First-principles data

formula  system  theory  remark  NQCC C_Q for Ga-71 [MHz]
InGaZnO₄ with an amorphous structure  Ga atom (bonded to 5 O; 3.94 Å from the defect) at interstitial H (charge +1; as a hydroxyl; nearest metals Zn at 2.3 Å, Zn at 2.4 Å, Zn at 2.5 Å, In at 2.5 Å and In at 2.7 Å)  LAK on r²SCAN geometries  such values missed their lab check; a learned potential made the glass  -18.1